CsMgAgS₂ (space group Cmme, No. 67), +3% isotropic strain within the (010) plane; HSE; mean atomic volume: 29.5 Å³ per atom